Calculated properties

When Co$_4$Al$_3$Fe in Im-3m, No. 229 is calculated with PW91, the density of states within about 0.2 eV of the Fermi level is 0.379 states/eV per atom, the spin polarisation near the Fermi level is 91.32 % and the largest spin moment on one atom is 2.680 μB.
We ran DFT-PBE on YRh$_2$ in Fd-3m, No. 227 and found that its density of states within about 0.2 eV of the Fermi level is 0.557 states/eV per atom.